When orthorhombic O₆PbSrTi₂ (space group Amm2, orthorhombic) (at the lattice parameters of BaSrTi₂O₆) is calculated with HSE06, the calculated band gap is 3.56 eV. Measurements on Pb0.5Sr0.5TiO3 (alloy) find an optical gap of 3.55 eV (film).